crystal; symmetry; case; method; lattice constant a [Å]; lattice constant c [Å]; mean dopant–neighbour distance over the 4 closest atoms [Å]; relative variation of the volume per atom [%]
AgZn₂AlTe₄; I4̄2m; point defect Pt_Ag, site fraction 1/4; r2SCAN; 6.167; 12.31; 2.641; -1.149